{"formula": "CaCoO3", "sg": "P-1", "xc": "r²SCAN+U", "electrons per atom (filled shells, Co 3d)": 6.9, "band centre from the valence band top (filled shells, Co 3d) [eV]": -3.38, "electrons per atom (filled shells, O 2p)": 5.0, "band centre from the valence band top (filled shells, O 2p) [eV]": -2.42}
{"formula": "TlCr2Cl6", "sg": "P2_1/m", "xc": "HSE06", "sizes of the largest moments within atomic spheres (Cr) [μB]": 3.15}